Computed values

With r²SCAN+rVV10, we obtain for sodium hexafluoroarsenate(V) (space group Fm$\bar{3}$m, no. 225) a density of 2.81 g/cm³, an energy above competing phases of 24 meV/atom and a cohesive energy of 3.75 eV/atom. Calculations on TbBi2O4Cl (space group P4/mmm) with r²SCAN+D4 yield a bulk modulus of 81 GPa. With an optimally tuned hybrid with spin-orbit coupling, we obtain for chalcopyrite silver aluminum diselenide (space group I$\bar{4}$2d, no. 122) a calculated band gap of 2.92 eV. As measured, it has a band gap of 2.55 eV (chalcopyrite). Calculations on InTi$_4$Se$_8$ (space group R$\bar{3}$m, no. 166) with r²SCAN+rVV10 yield a net moment of 0.00 μB/atom. Calculations on a (02$\bar{2}$1) slab of Ca$_2$Al$_3$Sn (space group R$\bar{3}$m, no. 166) with DFT (r2SCAN) yield a surface energy of 0.86 J/m2. Calculations on WCoSi (space group Pnma, no. 62) with DFT (r2SCAN) yield a density of 12.13 g/cm³, an energy above competing phases of 85 meV/atom, a cohesive energy of 6.09 eV/atom and a states at Fermi level of 0.47 per eV per atom. Calculations on Y$_4$Te$_2$Se (space group R$\bar{3}$m, no. 166) with DFT (r2SCAN) yield a shear modulus of 31 GPa and a Young's modulus of 79 GPa. With DFT (r2SCAN), we obtain for Mn3O5(OH) (space group Cm) a largest atomic moment of 3.11 μB, a magnetisation of 0.51 T and a lead of parallel spins over the best other order of -25 meV per magnetic atom. Calculations on a (110) slab of Ba$_2$CuScO$_4$ (space group P4/mmm, no. 123) with DFT (r2SCAN) yield a surface energy of 0.91 J/m2. With DFT-PBEsol, we obtain for a (10$\bar{1}$1) slab of Sc$_2$GeN (space group P6$_3$/mmc, no. 194) a surface energy of 1.59 J/m2. Calculations on orthorhombic lithium gallium sulfide with an optimally tuned hybrid (PBE-based, with a spin-orbit correction) yield a calculated excess of the least direct gap over the band gap, by the optimally tuned hybrid of 0.00 eV. With RPBE, we obtain for a (001) slab of Fe$_{13}$Pt$_3$ (space group Amm2, no. 38) (slab: large) an adsorption energy of O by RPBE of -0.736 eV. With DFT (r2SCAN), we obtain for Sc3Ag4Al4 (space group Immm) a largest atomic moment of 0.15 μB, a magnetisation of 0.02 T and a size of the spin polarisation at Fermi level of 3 %. With DFT (r2SCAN), we obtain for a (111) slab of Zr$_5$Si$_4$ (space group P4$_1$2$_1$2, no. 92) a surface energy of 2.05 J/m2. Calculations on ordered AlAs$_{0.5}$P$_{0.5}$ (space group P$\bar{4}$m2, no. 115) with r²SCAN+rVV10 yield a volume of 21.5 Å³/atom. With hybrid DFT (HSE06), we obtain for Bi$_4$SnTe$_7$ (space group P$\bar{3}$m1, no. 164) a calculated least direct gap of 0.81 eV. Calculations on an isolated Cu solute atom in Ru$_3$Rh (space group P6$_3$/mmc, no. 194) with DFT (r2SCAN) yield a heat of solution of Cu of 0.65 eV, a heat of solution of Cu at saturation of 0.65 eV, a change of volume by one atom of Cu of -1.1 Å³ and an excess of the heat at saturation over that from the element of 0.00 eV. Calculations on a (40$\bar{3}$) slab of PdRh$_2$Nb$_4$Te$_{12}$ (space group C2/m, no. 12) with r²SCAN+rVV10 yield a surface energy of 0.29 J/m2. With r²SCAN+D4, we obtain for yttrium sesquiselenide (space group R$\bar{3}$m, no. 166) an exfoliation energy of 11.8 meV/Å² and an exfoliation energy without the dispersion term of 3.33 meV/Å². With DFT (r2SCAN), we obtain for HfTiIr (space group Imma, no. 74) a bulk modulus of 193 GPa. Calculations on LaCu$_2$Sb$_2$ (space group P4/nmm, no. 129) (slab: large) with DFT (r2SCAN) yield an adsorption energy of O by r2SCAN of -1.847 eV, an adsorption energy of OOH by r2SCAN of 1.96 eV and an adsorption energy of O less that of OOH by r2SCAN of -3.81 eV. With G0W0 with spin-orbit coupling, we obtain for RbAgHfTe$_3$ (space group P2$_1$/m, no. 11) a calculated band gap of 0.91 eV. Calculations on ordered AlSb$_{0.5}$As$_{0.5}$ (space group I$\bar{4}$2d, no. 122) with G0W0@r²SCAN (with r²SCAN's spin-orbit coupling added) yield a calculated excess of the least direct gap over the band gap by G0W0 with spin-orbit coupling of 0.00 eV. With DFT (r2SCAN), we obtain for DyPtGa2 (space group Cmcm) a shear modulus of 60 GPa and a Young's modulus of 154 GPa.